DFT results

compound	space group	case	method	remark	result
PH3 adsorbed on the Ru(0001)(2×2)-O surface with O in hcp hollows at 1/4 ML	-	coverage 0.99 per nm², intact	RPBE	not checked against measurements; at best metastable, as a reacted form is lower in r2SCAN+rVV10	adsorption energy (negative if bound) -1.15 eV
V_Ga–2H near the a-SiO2/a-InGaZnO4 interface	-	2.6 Å into the amorphous InGaZnO4 from interface 1	hybrid DFT (HSE06)	one site in one model; the defect moves or rebonds away from this site; includes a wider rearrangement of the stack; an unsure charge correction; not checked against measurements	E_bind (>0 if bound) with respect to 2 separate H_i at 6.0 Å inside a-InGaZnO4, E_F at the a-InGaZnO4 valence-band maximum -0.55 eV
zirconium silicide (ZrSi2)	No. 63	Zr_{Si}, the 4c Si site whose nearest neighbor is Si at 2.60 Å	PBEsol + dilute-defect thermodynamics	not checked against measurements	low-temperature effective formation energy at exact stoichiometry 4.71 eV
TiN	Fm-3m	under a constant hydrostatic pressure of 4 GPa, in tension along [100], other stresses relaxed, stress and strain counted from the hydrostatic state	DFT (PBEsol)	past the first instability in r2SCAN	true axial stress σ_t under 10% tensile strain 36.2 GPa; true axial stress σ_t under 12.5% tensile strain 38.4 GPa; true axial stress σ_t under 15% tensile strain 38.8 GPa; true axial stress σ_t under 17.5% tensile strain 38.1 GPa; true axial stress σ_t under 20% tensile strain 36.8 GPa
clean NiSi(010) slab (Miller indices referred to the Pnma cell with b shortest)	-	C atom (in C4H10Al; bonded to 3 H and C; one of 2 alike) of reacted AlEt3 (split into C4H10Al (on Ni) and C2H5 (on Si)), coverage 0.89 per nm²	r2SCAN ΔSCF on r2SCAN+rVV10 geometries	its lab check passed, but had no case like this; the thin slab distorts; the surface is metastable, as it has a lower form; other products may be lower	C 1s XPS peak position on a Fermi-referenced binding-energy scale calibrated with one measured line 284.48 eV
α-quartz SiO2(0001) with 9.7 geminal silanols per nm²	-	etch step (*O)2SiF2 + CH2F2(g) → (*O)SiF3 + *OCH2F (CH2F2 breaking the Si-O back bond), 1.44 nm² cell	transition-state theory on RPBE//r2SCAN+rVV10	r2SCAN+rVV10 missed its lab check on barriers; a lower path may exist	log10 of the reaction rate per free site in s⁻¹ from the gas phase at 1 Torr and 25 °C -63.2; log10 of the reaction rate per free site in s⁻¹ from the gas phase at 1 Torr and 250 °C -35.7; log10 of the reaction rate per free site in s⁻¹ from the gas phase at 1 Torr and 600 °C -20.9
*CH3N(CH3)CH2C(CH3)(O)O + *O → *CH3N(CH2)CH2C(CH3)(O)O + *OH on Cu(111)	-	-	r2SCAN+rVV10//rev-vdW-DF2	the same calculation in rev-vdW-DF2 missed its lab check	E_a relative to separately adsorbed reactants 1.18 eV
Si2Cl6 adsorbate on a bare silicon (100) substrate, p(2×2) buckled-dimer surface	-	coverage 0.85 per nm², reacted: split into Si2Cl5 (on Si) and Cl (on Si), 1 Si-Cl bond opened	rev-vdW-DF2//r2SCAN+rVV10	the same calculation in r2SCAN+rVV10 missed its lab check; other products may be lower	adsorption energy of the reacted state relative to the gas-phase molecule (negative if exothermic) -2.65 eV